DFT results

Q: What does r2SCAN give for the (110) face of Pb3Tm5Ge [C2/m]?
A: The work function φ is 3.58 eV.

Q: What does PBEsol give for the (112) face of MoZr2N2 [I4/mmm]?
A: The work function φ is 3.13 eV.

Task: estimate the r2SCAN result for the (031) surface of FeNi2 [Immm].
Answer: work function φ 4.94 eV

Q: What does r2SCAN give for the (01-15) face of PtRh [R-3m]?
A: The work function φ is 5.03 eV.

Task: estimate the r2SCAN result for the (201) face of BeTa2B2 [P4/mbm].
Answer: work function φ 4.80 eV

Task: estimate the PBEsol result for the (170) surface of WAlB [Cmcm].
Answer: work function φ 4.47 eV

Q: What does r2SCAN give for the (110) surface of Ta3WOs [I4mm]?
A: The work function φ is 4.70 eV.

Q: What does r2SCAN give for the (001) face of AlAuMg [P4/nmm]?
A: The work function φ is 3.57 eV.

Task: estimate the r2SCAN result for the (11-20) face of Ga6LiSi [R-3m].
Answer: work function φ 4.34 eV

Task: estimate the r2SCAN result for the (010) face of Nd3Li4Ge4 [Immm].
Answer: work function φ 3.28 eV

Q: What does r2SCAN give for the (010) face of PtFeSb6 [C2/m] (no spin)?
A: The work function φ is 4.58 eV.

Q: What does r2SCAN give for the (103) surface of CaRh2P2 [I4/mmm]?
A: The work function φ is 3.66 eV.

Q: What does r2SCAN give for the (111) face of Tm6Ca2CP6 [Fm-3m]?
A: The work function φ is 4.23 eV.

Task: estimate the r2SCAN result for the (310) face of In3Pt2Pd3 [Cmmm].
Answer: work function φ 4.32 eV

Task: estimate the r2SCAN result for the (010) face of OsRuRe [P21/m].
Answer: work function φ 4.99 eV

Task: estimate the PBEsol result for the (114) face of Ga2ZnHf [I4/mmm].
Answer: work function φ 4.22 eV

Task: estimate the r2SCAN result for the (010) face of Zn2Cu4Sr [Pnma].
Answer: work function φ 3.50 eV

Task: estimate the r2SCAN result for the (012) face of AlMgYB6 [Pmma].
Answer: work function φ 3.61 eV

Task: estimate the r2SCAN result for the (010) face of V2BN [Cmcm].
Answer: work function φ 3.49 eV

Q: What does r2SCAN give for the (041) face of CrZrNdB6 [Pbam]?
A: The work function φ is 3.83 eV.

Q: What does r2SCAN give for the (101) face of InRh2P [Pmmn]?
A: The work function φ is 4.56 eV.

Task: estimate the r2SCAN result for the (30-32) face of BeTi3B5 [P-62m].
Answer: work function φ 4.27 eV

Task: estimate the r2SCAN result for the (101) face of ordered Ba0.5Sr0.5AgO2 [P4/mmm].
Answer: work function φ 3.95 eV

Q: What does r2SCAN+rVV10 give for the (101) face of Ru3Ti3AsP2 [Pnma]?
A: The work function φ is 4.18 eV.